Simulation summary

Calculations on Gd2AuSb4 [P-4m2] with SevenNet-0 (machine-learned potential) yield an atomic volume of 27.2 A^3/atom. With PBEsol, we obtain for Zr2CN [P4/mmm] (+1.5% [100] uniaxial strain) a DOS(EF) of 0.243 states/eV per atom, a Fermi-surface average of vF of 7.940 10⁵ m/s, an E(ε) − E(0) of 3.480 meV/atom and a uniaxial stress (tension positive) of 6.071 GPa. With PBE, we obtain for LuTaO4 [I-4m2] an enthalpy of formation of -3.27 eV/atom. With PBEsol, we obtain for Sn6Pb2SSe5Te2 [Pm] a hole effective mass (harmonic mean over directions) of 0.237 m0. Calculations on In4B3P7 [Cm] with LDA yield a calculated energy band gap of 0.00 eV. With PBE+D3, we obtain for MgAg2In [Fm-3m] (-3% [111] uniaxial strain) (remark: doubtful) an E(ε) − E(0) of 6.825 meV/atom. Calculations on LiPN2 [I-42d] with PBE yield a calculated energy band gap of 3.80 eV. Calculations on SbVF8 [C2/m] with PBE yield a largest local spin magnetic moment μ_spin of 1.076 μ_B. Calculations on FeCoPtNi [Pmmm] (-1.6% (010) biaxial strain) with PET-OMat-S (machine-learned potential) yield an atomic volume of 12.2 A^3/atom. With MACE-MPA-0 (machine-learned potential), we obtain for HfZrSiGe [Pmma] (remark: doubtful) a Voigt–Reuss–Hill shear modulus of 37.02 GPa, a VRH Young's modulus of 101.5 GPa, a highest phonon frequency at q = 0 for the cell used in the calculation of 327.6 1/cm, a ν_VRH of 0.370, an isotropic aggregate VP of 4.652 km/s and a speed of sound (shear waves, polycrystal) of 2.112 km/s. With PET-OMat-S (machine-learned potential), we obtain for GdInN2 [R-3m] an atomic volume of 14.3 A^3/atom. With LDA, we obtain for MgSiN2 [P3m1] an atomic volume of 10.7 A^3/atom. With PBEsol, we obtain for In2NSb [R3m] (-1.5% [11-20] uniaxial strain) a calculated energy band gap of 0.00 eV. With PBEsol, we obtain for BaGaGeH [P3m1] (remark: doubtful) a mean NN distance of 2.138 Å and a Ga-site bond distance averaged over the first neighbor shell of 1.731 Å. With PBE, we obtain for CuZr [Cm] (-1% (100) biaxial strain) an atomic volume of 17.5 A^3/atom. With PBEsol, we obtain for Pd4Se [P-42_1c] a calculated energy band gap of 0.00 eV. Measurements on it find a band gap of 0 eV (a metal, no gap). With HSEsol, we obtain for Al2InGaO6 [R3] a calculated direct band gap of 5.072 eV. Calculations on Ag2CuSn [P-6m2] with LDA yield an atomic volume of 17.0 A^3/atom. With PBE, we obtain for Fe2Co7Ni [P3m1] (+1.5% (0001) biaxial strain) a magnetization M of 1.69 μB/atom. Calculations on Ga2Sn [P63/mmc] with RPBE (remark: doubtful: it includes the strain energy of another functional's geometry) yield an enthalpy of formation of 0.11 eV/atom. With LDA, we obtain for CsAu [Pm-3m] (-0.75% [111] uniaxial strain) a lowest Γ-point phonon frequency excluding acoustic modes (imaginary reported as negative) of 68.00 1/cm. With PBEsol, we obtain for InGa3Al2N6 [Cm] (+3% (010) biaxial strain) an atomic volume of 12.2 A^3/atom. With LDA, we obtain for FeAl2F9 [P-3m1] (+2% biaxial strain in the (0001) plane, other dimensions held) a largest local spin magnetic moment μ_spin of 4.315 μ_B. Calculations on Hf2TiNbN4 [Pmmm] (+2% (100) biaxial strain) with PBEsol yield a density of states within about 0.2 eV of the Fermi energy of 0.400 states/eV per atom, an E(ε) − E(0) of 14.10 meV/atom and a mean in-plane stress (negative in compression) of 10.62 GPa.